DFT results

RhRu₃ [Pm3̄m], (110) biaxial strain, ε = +2%; DFT-PBEsol; density of states within about 0.2 eV of the Fermi level: 1.003 states/eV per atom; mean Fermi velocity: 5.936 10⁵ m/s; energy relative to the unstrained cell: 22.79 meV/atom; mean in-plane stress, positive in tension: 13.17 GPa